Computed values

- bare ruthenium(0001), reaction Co(CO)3(NO) → Co(CO)2(NO)* + CO*, 1.01 nm² surface unit cell: r²SCAN+rVV10 (remark: the saddle may be that of another motion) Bader charge of the reacting Co atom at the transition state 0.65 e, Bader charge of the reacting C atom at the transition state 0.74 e